Ag at the Σ9 (111)/(-1-15)[1-10] asymmetric tilt grain boundary in fcc Cu, one solute atom per 1.00 nm²
functional: RPBE
remark: only its sign in r2SCAN was checked against measurements
effect of solute on work of separation, per solute atom, Rice-Wang (positive = cohesion-enhancing, negative = embrittling), without solute rearrangement to other surface sites: -0.14 eV

Ti at the Σ5 (310)/[001] symmetric tilt GB in body-centred cubic Mo, 1 solute atom per 0.78 nm²
functional: r2SCAN
remark: only its sign was checked against measurements
free-surface minus interface segregation energy per solute atom (Rice-Wang, negative = embrittling), with the most stable site on either fracture surface: -0.43 eV
change in ideal work of separation per area, solute in its most stable free-surface site on either side: -0.09 J/m^2

F at the [1-210](10-12) STGB in hcp Ru (tilt axis [1-210], boundary plane (10-12)), 1 solute atom per 0.69 nm²
functional: PBEsol
remark: only its sign in r2SCAN was checked against measurements
effect of solute on work of separation, per solute atom, Rice-Wang (positive = cohesion-enhancing, negative = embrittling), without solute rearrangement to other surface sites: -2.92 eV

Al solute at the Σ9(114)[1-10] STGB in fcc Rh, 1 solute atom per 1.23 nm²
functional: RPBE
remark: only its sign in r2SCAN was checked against measurements; the fracture surfaces are metastable
free-surface minus interface segregation energy per solute atom (Rice-Wang, negative = embrittling), with the most stable site on either fracture surface: -0.25 eV

substitutional S at the Al site of the Σ5 (310)[001] symmetric tilt grain boundary in CsCl-type NiAl, 1 solute atom per 0.78 nm²
functional: RPBE
remark: not checked against measurements; a lower, rearranged form isn't counted
effect of solute on work of separation, per solute atom, Rice-Wang (positive = cohesion-enhancing, negative = embrittling), without solute rearrangement to other surface sites: -1.07 eV

interfacial F at coincident Rh(111)/TiN(001), one solute per 1.00 nm² of interface, lattice-matched at 16:11 surface cells with a 4.3° twist, mismatch strain of 2.4% and -0.8% taken up by TiN
functional: r2SCAN
remark: this method missed its lab check; an idealized interface, with no sites tried inside the TiN; the host has moments that may be an artifact
Rice-Wang change in work of separation per solute atom, solute on the Rh fracture surface (negative if embrittling): -1.18 eV
change in work of separation per area for cleavage that leaves the solute on rhodium: -0.19 J/m^2

S at the Σ9 (221)[1-10] symmetric tilt grain boundary in fcc Ir, one solute atom per 0.89 nm²
functional: r2SCAN
remark: only its sign was checked against measurements
free-surface minus interface segregation energy per solute atom (Rice-Wang, negative = embrittling), with the most stable site on either fracture surface: -3.60 eV
change in ideal work of separation per area, solute in its most stable free-surface site on either side: -0.65 J/m^2

S occupying a Si site at the coincidence-site-lattice Σ5 (310)[001] symmetric tilt boundary in fluorite CoSi2, 1 solute atom per 0.89 nm²
functional: r2SCAN
remark: not checked against measurements; the host has moments that may be an artifact; the fracture surfaces are metastable
free-surface minus interface segregation energy per solute atom (Rice-Wang, negative = embrittling), with the most stable site on either fracture surface: -1.17 eV
change in ideal work of separation per area, solute in its most stable free-surface site on either side: -0.21 J/m^2
ΔE_seg,surf vs substitutional site in bulk CoSi2, most stable site on either fracture surface, negative if bound: -2.51 eV

interstitial B at the coincidence interface of C54 TiSi2(001) with Ta-terminated WC-type TaN(0001), solute coverage of one atom per 1.38 nm², surface unit cells matched 7:19, relative rotation 4.2°, -1.2% and -1.8% strain on TaN, a < b < c setting
functional: r2SCAN
remark: this method missed its lab check; an idealized interface, with no sites tried inside the TaN; the host has moments that may be an artifact; the conductor would break within itself first
Rice-Wang embrittlement energy per solute atom, signed negative for embrittlers and positive for cohesion enhancers, solute ending up on the TiSi2 fracture surface: -0.10 eV
segregation-induced change in W_sep per unit area (solute staying on the TiSi2 fracture surface): -0.01 J/m^2

interfacial F at coincident Mo(110)/TiN(001), one solute per 0.84 nm² of interface, lattice-matched at 12:10 surface cells with a 26.2° twist, mismatch strain of -1.9% and -4.1% taken up by TiN
functional: PBEsol
remark: the same calculation in r2SCAN missed its lab check; an idealized interface, with no sites tried inside the TiN; the fracture surfaces are metastable
Rice-Wang change in work of separation per solute atom, solute on the Mo fracture surface (negative if embrittling): -2.63 eV